InGaZnO4, recoiling O atom, layered, Ga/Zn-ordered structure, axes b < a < c, bonded to 2 Ga and 2 Zn, 182-atom cell at 0 K, kicked along [0.39 -1 -0.17], 62° from pointing at a bonded neighbour, on a line that passes 0.5 Å from the O atom 4.2 Å ahead; r²SCAN molecular dynamics (remark: this method missed its lab check in oxides; may be off, as a trajectory didn't conserve energy well; may depend on the k-points and the cell's size; from the kinematics of one head-on collision with a free atom); minimum incident H ion energy to transfer the threshold displacement energy (any surviving defect) 61.4 eV; minimum incident He ion energy to transfer the threshold displacement energy (any surviving defect) 21.4 eV; minimum incident B ion energy to transfer the threshold displacement energy (any surviving defect) 14.2 eV; minimum incident F ion energy to transfer the threshold displacement energy (any surviving defect) 13.8 eV; minimum incident Ar ion energy to transfer the threshold displacement energy (any surviving defect) 16.8 eV; minimum incident As ion energy to transfer the threshold displacement energy (any surviving defect) 23.6 eV